DFT results

hybrid DFT (HSE06) run on a-In–Ga–Zn–O (14.3 at.% In, 14.3 at.% Ga, 14.3 at.% Zn and 57.1 at.% O), native O interstitial (O_i), mean over sites (remark: this method failed its lab check; a learned potential made the glass) finished: transition level above valence band (+1/0) = 1.06 eV, transition level below conduction band (+1/0) = 1.63 eV, transition level above valence band (0/-1) = 2.07 eV, transition level below conduction band (0/-1) = 0.62 eV, transition level above valence band (-1/-2) = 1.41 eV, transition level below conduction band (-1/-2) = 1.28 eV
DFT (r2SCAN) run on amorphous HfSiO4, interstitial K, mean over sites (remark: the same calculation in HSE06 failed its lab check; a learned potential made the glass) finished: transition level above valence band (+1/0) = 4.24 eV
hybrid DFT (HSE06) run on a-Ti33.33O66.67, Ca_Ti defect, mean of the individual site values (remark: this method failed its lab check; a learned potential made the glass) finished: transition level above valence band (0/-1) = 2.46 eV, transition level below conduction band (0/-1) = 1.78 eV, transition level above valence band (-1/-2) = 1.12 eV, transition level below conduction band (-1/-2) = 3.12 eV, transition level above valence band (0/-2) = 1.79 eV, transition level below conduction band (0/-2) = 2.45 eV
DFT (r2SCAN) run on a-La40O60, Sb_La defect, mean of the individual site values (remark: the same calculation in HSE06 failed its lab check; a learned potential made the glass) finished: transition level above valence band (+2/+1) = 2.47 eV, transition level above valence band (+1/0) = 0.79 eV, transition level above valence band (0/-1) = 3.17 eV, transition level above valence band (+2/0) = 1.63 eV